Within r²SCAN, an In atom (bonded to 5 O; 3.62 Å from the defect) at an O vacancy holding one H (charge +1; as H on metal; the missing O was bonded to 1 In, 1 Ga and 1 Zn; nearest metals Ga at 1.9 Å, In at 2.1 Å, Zn at 2.2 Å, Ga at 3.5 Å and Zn at 3.6 Å) in In-Ga-Zn oxide (amorphous, 1:4:1 metal atomic ratio) (remark: such values missed their lab check, which had only other elements; a learned potential made the glass) is found to have a C_Q(¹¹⁵In) of 168 MHz and an electric-field-gradient (EFG) asymmetry η of 0.50.

Within r²SCAN, an In atom (with a share of the trapped electrons; neighbours O at 2.15, 2.16, 2.21, 2.29 and 2.50 Å; nearest metal In at 3.01 Å; 2.0 Å from the defect) at an O vacancy (charge 0; the missing O was bonded to 3 In and 1 Ga; nearest metals In at 2.0 Å, In at 2.1 Å, In at 2.1 Å, Ga at 2.3 Å and Ga at 4.0 Å) in amorphous oxide of In and Ga in the atomic ratio 2:1 (remark: such values missed their lab check, which had only other elements; a learned potential made the glass; it may ionize in a larger cell) is found to have a C_Q(¹¹⁵In) of -160 MHz and an electric-field-gradient (EFG) asymmetry η of 0.47.

Within HSE06 on r2SCAN geometries, an In atom (bonded to 5 O at 2.04 to 2.23 Å) in amorphous oxide of In and Zn in the atomic ratio 5:1 (defect-free, quenched sample 4) (remark: such values missed their lab check, which had only other elements; a learned potential made the glass; the sign means little, as η is near 1) is found to have a C_Q(¹¹⁵In) of -348 MHz.

Within r²SCAN, an In atom (neighbours O at 2.08, 2.10, 2.14, 2.17 and 2.21 Å; nearest metal Zn at 3.16 Å; 2.41 Å from the defect) at an O vacancy (charge +2; the missing O was bonded to 2 In and 1 Ga; nearest metals Ga at 2.2 Å, In at 2.3 Å, In at 2.4 Å, Zn at 3.0 Å and In at 3.0 Å) in In-Ga-Zn oxide (amorphous, 4:1:1 metal atomic ratio) (remark: such values missed their lab check, which had only other elements; a learned potential made the glass; includes a lasting rearrangement of the glass) is found to have a C_Q(¹¹⁵In) of 256 MHz and an electric-field-gradient (EFG) asymmetry η of 0.54.

Within LAK on r2SCAN geometries, an In atom (bonded to 5 O; 3.62 Å from the defect) at interstitial H (charge +1; as a hydroxyl; nearest metals In at 2.5 Å, In at 2.6 Å, In at 2.6 Å, In at 3.0 Å and In at 3.4 Å) in amorphous In2O3 (remark: such values missed their lab check, which had only other elements; a learned potential made the glass) is found to have a C_Q(¹¹⁵In) of 244 MHz.

An In atom (bonded to 6 O; 2.81 Å from the defect) at an O vacancy with one H 3.8 Å away (charge -1; as H on metal; the missing O was bonded to 3 In and 1 Zn; the metals nearest to the vacant site are Zn at 1.8 Å, In at 1.8 Å, In at 2.2 Å, Zn at 2.9 Å and In at 3.2 Å) in amorphous In-Zn oxide (In:Zn = 2:1) was studied in HSE06 on r2SCAN geometries (remark: such values missed their lab check, which had only other elements; a learned potential made the glass; it may ionize in a larger cell; metals trap two of the electrons, and in HSE06 such forms are almost never as stable as charge +1; the sign means little, as η is near 1), where its C_Q(¹¹⁵In) equals 269 MHz.

Within HSE06 on r2SCAN geometries, an In atom (bonded to 5 O; to 6 O without the defect; 3.38 Å from the defect) at interstitial H (charge -1; as a hydroxyl; nearest metals In at 2.3 Å, In at 2.4 Å, In at 2.7 Å, In at 2.9 Å and In at 2.9 Å) in amorphous oxide of In and Ga in the atomic ratio 3:1 (remark: such values missed their lab check, which had only other elements; a learned potential made the glass; metals trap two of the electrons, and in HSE06 such forms are almost never as stable as charge +1) is found to have a C_Q(¹¹⁵In) of 197 MHz.

Within r²SCAN, an In atom (bonded to 6 O; to 5 O without the defect; 2.45 Å from the defect) at interstitial H (charge -1; as a hydroxyl; nearest metals Zn at 2.3 Å, In at 2.4 Å, In at 2.5 Å, In at 3.0 Å and In at 3.2 Å) in In-Ga-Zn oxide (amorphous, 3:1:1 metal atomic ratio) (remark: such values missed their lab check, which had only other elements; a learned potential made the glass; it may ionize in a larger cell; metals trap two of the electrons, and in HSE06 such forms are almost never as stable as charge +1) is found to have a C_Q(¹¹⁵In) of -235 MHz and an electric-field-gradient (EFG) asymmetry η of 0.76.

Within LAK on r2SCAN geometries, an In atom (bonded to 6 O; 2.69 Å from the defect) at interstitial H (charge +1; as a hydroxyl; nearest metals Zn at 2.5 Å, Zn at 2.5 Å, Zn at 2.6 Å, In at 2.7 Å and In at 3.2 Å) in In-Ga-Zn oxide (amorphous, 2:1:3 metal atomic ratio) (remark: such values missed their lab check, which had only other elements; a learned potential made the glass; includes a lasting rearrangement of the glass) is found to have a C_Q(¹¹⁵In) of 291 MHz.

Within LAK on r2SCAN geometries, an In atom (bonded to 6 O; 3.52 Å from the defect) at an O vacancy holding two H (charge +2; as one H on metal and a hydroxyl; the missing O was bonded to 3 In and 1 Ga; nearest metals In at 2.0 Å, In at 2.2 Å, Ga at 2.4 Å, In at 2.8 Å and In at 3.8 Å) in amorphous oxide of In and Ga in the atomic ratio 1:1 (remark: such values missed their lab check, which had only other elements; a learned potential made the glass) is found to have a C_Q(¹¹⁵In) of -97 MHz.

Within HSE06 on r2SCAN geometries, an In atom (bonded to 6 O; to 7 O without the defect; 2.38 Å from the defect) at an O vacancy (charge +2; the missing O was bonded to 2 In and 1 Ga; nearest metals Ga at 1.3 Å, In at 2.4 Å, In at 2.5 Å, Zn at 2.9 Å and In at 3.3 Å) in In-Ga-Zn oxide (amorphous, 10:1:1 metal atomic ratio) (remark: such values missed their lab check, which had only other elements; a learned potential made the glass; includes a lasting rearrangement of the glass) is found to have a C_Q(¹¹⁵In) of 182 MHz.

An In atom (bonded to 4 O; to 5 O without the defect; 3.70 Å from the defect) at an O vacancy with two H 4.0 and 5.8 Å away (charge +2; as one H on metal and a hydroxyl; the missing O was bonded to 3 Ga; the metals nearest to the vacant site are Ga at 2.1 Å, Ga at 2.2 Å, Ga at 2.6 Å, Ga at 2.8 Å and Ga at 3.0 Å) in amorphous oxide of In and Ga in the atomic ratio 1:5 was studied in LAK on r2SCAN geometries (remark: such values missed their lab check, which had only other elements; a learned potential made the glass; includes a lasting rearrangement of the glass), where its C_Q(¹¹⁵In) equals 189 MHz.